DFT results

Within PBE, a CaSn(100) slab (space group No. 63) (7.2 Å film) (remark: doubtful) is found to have an electronic density of states near the Fermi level (within about 0.2 eV) of 0.448 states/eV per atom.
Within r2SCAN, an ordered W0.75Mo0.25Si2(010) slab (space group No. 65) (11.7 Å film) is found to have an electronic density of states near the Fermi level (within about 0.2 eV) of 0.323 states/eV per atom.
alpha-Ga was studied in PBE, where its electronic density of states near the Fermi level (within about 0.2 eV) equals 0.217 states/eV per atom.
Within PBEsol, Cu2Sb (space group No. 129) is found to have an electronic density of states near the Fermi level (within about 0.2 eV) of 0.316 states/eV per atom.